Computed values

Crystal	Space group	System	Theory	Remark	Result
RaCuP	P63/mmc, No. 194	(10-12) facet	r2SCAN+rVV10	-	γ_surf 0.7 J/m^2
CaZnSi	P63/mmc	-	DFT-PBEsol	-	mean atomic volume 20 Å^3/atom
Ba2AuO2I	C2/m, No. 12	-	r2SCAN+rVV10	-	formation enthalpy -2.1 eV/atom
Li2ZnO2	P-4m2, No. 115	-	DD-r2SCANH with spin-orbit coupling	-	calculated VBM–CBM gap 6.0 eV
Al2O3: α-Al2O3 with 1 C, 1 N and 1 O added, and 2 Al removed, in charge state −1, structure c38fe3	-	-	our DFT code (PBEsol)	-	E − E_initial -1.92 eV
thorium nitride iodide (ThNI)	P4/nmm, No. 129	(0 0 1) facet	HSE06, with the vacuum from r2SCAN+rVV10	-	HSE06 ionisation potential (IP) 6.52 eV; HSE06 electron affinity of the most stable surface 2.80 eV
HF in the presence of formic acid at 3000 Pa and 250 °C	-	-	B3LYP-D3(BJ) saddle energies with OrbMol vibrations in Eyring rates	the pressure is the additive's, beside 1,000 Pa of HF	ratio of additive-assisted to total nitride etch rate 0.95; log₁₀ of the etch rate R_nitride in nm·min⁻¹ -1.61; log10 of the nitride selectivity 4.06
type-B CoSi2/Si interface at a doping concentration of 3 × 10²⁰ cm⁻³	-	-	our DFT code (PBE)	-	n-type barrier height φBn 0.385 eV; separation work 2.79 J/m^2; Fermi-level depth (in the slab's own bands) 0.00 eV; log10 of the p-type specific contact resistance -8.98 Ω cm²
Mg2Rh	I4/mmm	interstitial H	DFT-r2SCAN	-	binding energy of a single interstitial H atom 0.30 eV; volume change on inserting one H atom 5.6 Å^3; change in total magnetic moment of the cell on adding one H atom 0.00 μ_B
Cu3Pt/Cu(111) at −2% strain, 50 °C	-	-	VASP (RPBE)	-	minimum exchange energy with the second layer 0.19 eV; metal–CO stretching frequency for on-top CO 449 cm^-1; desorption temperature (Td) 284 K; coverage of CO 0.25 ML
LaNiGe	P-6m2	(10-11) surface, no spin	DFT-r2SCAN	-	γ_surf 1.0 J/m^2
HfN on nitride planes Al·Al·Al·Al·Al·Al·Al·Al·Al·Al·Al·Ga on GaN at −1% strain, In in channel plane 3	-	-	our DFT code (LDA)	planes in order from the GaN	sheet carrier concentration 43.4 10¹²/cm²; average ΦB 1.49 eV; smallest out-of-plane buckling of a nitride atomic layer 0.55 Å; depth of the confined electron gas 5.38 Å; subband splitting energy 1.13 eV
YNiBeC	P4/nmm, No. 129	-	DFT-r2SCAN	-	mean atomic volume 13 Å^3/atom
F–Si–CH2–Si–NH2 dimer at ε = −1%	-	-	VASP (PBE, half hole)	-	N 1s chemical shift -0.45 eV
AlIn3As4 on AlGa3Sb4 at −0.5% strain, cation first	-	-	DFT-PBEsol	-	magnitude of the barrier strain 1.82 %
ZnZrTa2O8	P2, No. 3	-	DFT-r2SCAN	-	formation enthalpy -3.0 eV/atom